cubic titanium nitride (Fm-3m, No. 225), B step (close-packed, with a triangular microfacet) on the Ti-ended (111) surface, (332) vicinal surface, unreconstructed, single-layer step, terrace 13.8 Å, lowest-energy edge termination in PBEsol at midway chemical potentials, lowest-coordinated atom Ti with 3 neighbours, nonstoichiometric with +0.67 N per period w.r.t. bulk and terraces
functional: r2SCAN+rVV10 on rescaled PBEsol geometries
remark: run without spin, though a magnetic state lies lower; such dipoles came out smaller than the few measured ones
electric dipole moment of one repeat length of step (positive for work function change ΔΦ < 0): 0.448 D